NaZrTi<sub>4</sub>NbSi<sub>10</sub>As<sub>2</sub> in Amm2, #38 by DFT-PBEsol -> energy of formation -0.7 eV per atom
Sr<sub>7</sub>Pb<sub>2</sub>Ta<sub>2</sub>N<sub>6</sub> in C2/c, #15 by r2SCAN+rVV10 -> energy of formation -1.1 eV per atom
NpTe<sub>3</sub> in P2<sub>1</sub>/m, #11 by r2SCAN+rVV10 -> energy of formation -0.8 eV per atom
Hf<sub>2</sub>Si<sub>2</sub>Te<sub>3</sub>S<sub>4</sub> in P-1, #2 by r2SCAN+rVV10 -> energy of formation -1.0 eV per atom
LiSc<sub>2</sub>Ti<sub>2</sub>N<sub>5</sub> in P-1, #2 by hybrid DFT (HSE06) -> energy of formation -1.7 eV per atom
KNi<sub>3</sub>In<sub>4</sub> in R-3m, #166 by r2SCAN+rVV10 -> energy of formation -0.2 eV per atom
Ta<sub>4</sub>Nb<sub>3</sub>C<sub>6</sub> in R3, #146 by DFT (r2SCAN) -> energy of formation -0.7 eV per atom
NaLi<sub>4</sub>Ti<sub>4</sub>Ga<sub>6</sub> in P4/mmm, #123, spin-restricted by r2SCAN+rVV10 -> energy of formation -0.4 eV per atom
Ti<sub>2</sub>Au<sub>3</sub>N in P-3m1, #164 by DFT (r2SCAN) -> energy of formation -0.9 eV per atom
Co<sub>31</sub>Pt<sub>9</sub>Cu<sub>6</sub>Ge<sub>2</sub> in Cm, #8 by DFT (r2SCAN) -> energy of formation -0.1 eV per atom
Sr<sub>16</sub>CuCo<sub>7</sub>Mo<sub>8</sub>O<sub>48</sub> in P-1, #2 by r2SCAN+U -> energy of formation -2.5 eV per atom
BaBiCl<sub>5</sub> in C2/c, #15, spin-restricted by HSEsol -> energy of formation -1.7 eV per atom